Simulation summary

Cs3ReO4 (100) surface (I-42m, No. 121), thickness t = 10.1 Å by HSE06 → calculated min. direct gap 1.941 eV
copper indium disulfide (010) surface (Pna21, No. 33), thickness t = 3.9 Å by LDA → calculated min. direct gap 1.496 eV [measured: bulk CuInS2 (chalcopyrite, I-42d): band gap 1.53 eV]
Y3PdAl5 (P-62m, No. 189) by MACE-MPA-0 (machine-learned potential) → lowest q = 0 optical phonon frequency ν_opt (minus sign if imaginary) 98.95 cm-1
AgAsS (Pnma), Se substituting for As, 1 in 8 by SOGGA (remark: doubtful) → substitution energy E_sub 0.57 eV
SrZrO3 (Pnma), In substituting for Zr, 1 in 8 by r²SCAN+D3(BJ) → net spin magnetization integrated over the cell 1 Bohr magnetons, largest single-site spin moment (m_max) 0.126 Bohr magnetons
Cd3Zn5S5Se3 (Pm, No. 6) by HSE06 → calculated width of the largest electronic gap close to EF 2.084 eV, calculated highest occupied to lowest unoccupied eigenvalue gap 2.084 eV
In3Al2SbAs4 (Cm, No. 8) by r2SCAN → calculated E_gap 0.58 eV
MAX-phase Mo2GaC, Sn atom occupying a Ga lattice site, 1 of 8 replaced by LDA → electronic DOS in a window of about ±0.4 eV centered on the Fermi energy 0.600 states/eV per atom